DFT results

Mn$_{5}$SiB$_{2}$ (I4/mcm, no. 140) | r²SCAN | zz component of the Si electric-field-gradient tensor in its principal axis system: 1.85 ×10²¹ V/m² | η$_{Q}$(Si): 0.00 | zz component of the B electric-field-gradient tensor in its principal axis system: 0.32 ×10²¹ V/m² | η$_{Q}$(B): 0.11 | B quadrupolar coupling constant C$_{Q}$ (absolute value): 0.314 MHz | B NQR frequency ν$_{NQR}$ (highest line): 0.157 MHz
PbMgCd$_{2}$F$_{8}$ (P2/m, no. 10) | r²SCAN | zz component of the Cd electric-field-gradient tensor in its principal axis system: 5.75 ×10²¹ V/m² | η$_{Q}$(Cd): 0.32